Calculations on a W-for-Hf substitution paired with an Al-for-Hf substitution in baddeleyite-type hafnium dioxide (charge -1, spin 1, about C1 symmetry, nucleus: W with 7 O at 2.04 to 2.20 Å, part of the defect and with the most spin) with r2SCAN on HSE06 geometries yield a net spin on the atom (in its Voronoi cell) of 1.474 electrons.